## MnCsP₄O₁₂ (space group P2₁)
r2SCAN+U and HSE06 results
elastic constant C44: 25.3 GPa
elastic constant C55: 30.0 GPa
elastic constant C66: 24.2 GPa
elastic constant C15: 7.0 GPa
elastic constant C25: 1.0 GPa
elastic constant C35: 10.0 GPa